Calculated properties

| crystal | symmetry | case | method | remark | result |
|---|---|---|---|---|---|
| MgSnBi₂ | I4̄2d, tetragonal | (110) slab, 7.1-Å-thick slab | DFT (PBEsol) | - | ionization energy 4.41 eV |
| HfPd₂In | P4/mmm, tetragonal | (001) biaxial strain ε_∥ = +1.6%, ordered-cell indexing | TASK | - | average DOS within approximately ±0.4 eV of the Fermi level 0.439 states/eV per atom |
| In3Ga2PSb4 | Imm2 | (100) surface, 6.6 Å film | DFT (PBEsol) | - | E_vac − E_F 4.62 eV |
| Au₄CuGa₂ | Pbam, orthorhombic | V_Au× (13-fold site), 28-atom supercell | r2SCAN meta-GGA | - | average DOS within approximately ±0.4 eV of the Fermi level 0.302 states/eV per atom |
| MnPtS4 | P2/m | - | r2SCAN meta-GGA | doubtful: it includes the strain energy of another functional's geometry | enthalpy of formation -0.60 eV atom⁻¹ |
| Cu2MoSe4 | I-42m | sheet, 4 layers | rVV10 | - | harmonic average of the effective mass of holes over crystal directions 0.992 m_e |
| Cr2GaC | R-3m | (11-20) surface, 7.1 Å film | DFT (PBEsol) | - | average DOS within approximately ±0.2 eV of the Fermi level 0.932 states/eV per atom; DOS spin polarization near E_F 29.55 % |
| KVS2O8 | C2/m | neutral O vacancy (site 1 of 3), 36-atom cell | HSE06 hybrid DFT | - | computed energy gap between occupied and unoccupied states 2.803 eV; net magnetic moment of the simulation cell (spin only) 6 Bohr magnetons; largest local spin magnetic moment μ_spin 1.880 Bohr magnetons |
| Ga₃Al₂N₂P₃ | Cm, monoclinic | (010) slab, 7.1-Å-thick slab | r2SCAN meta-GGA | - | specific surface energy 0.89 J m-2 |
| YNi₄As₂ | P4₂/mnm, tetragonal | (001) slab, 3.7-Å-thick slab | SOGGA | doubtful: it includes the strain energy of another functional's geometry | specific surface energy 1.78 J m-2 |
| Hf₆PdAs₂ | P31m, trigonal | V_As×, 27-atom supercell | HISS | - | average DOS within approximately ±0.4 eV of the Fermi level 0.524 states/eV per atom |
| Ca₂PdIn | P4/mmm, tetragonal | (110) slab, 7.4-Å-thick slab | HSE06 hybrid DFT | - | computed bandgap energy 0.00 eV |